DFT results

Formula	Space group	System	Theory	Computed smallest direct gap [eV]
TiHfO<sub>4</sub>	C2/m, #12	-	DFT (r2SCAN)	3.433
Al<sub>4</sub>ScBN<sub>6</sub>	P3m1, #156	-	optB88-vdW	3.071
Cd3S2Se	P3m1	-	PBE0@PBE	2.222
Al4Te2SeS	P3m1	at 4 GPa	HSE06@PBE	1.974
HfAl<sub>2</sub>BaO<sub>6</sub>	R32, #155	-	hybrid DFT (HSE06)	4.763
MoSTe	-	free-standing 2D crystal	DFT (PBEsol)	1.541
RbBr<sub>2</sub>Cl	P4/mmm, #123	-	DFT (LDA)	1.526
Cs2NaAlCl6	Fm-3m	-3% biaxial strain in the (001) plane	DFT (PBE)	4.233